Formula	Case	Functional	Stockholder (Hirshfeld) charge on Sc [e]	Hirshfeld charge per Cp ligand [e]	q_Hirshfeld(terminal H on central Sc) [e]
gaseous ScCp2H	name: bis(cyclopentadienyl)hydridoscandium	ωB97X-D3(BJ)	0.40	-0.08	-0.24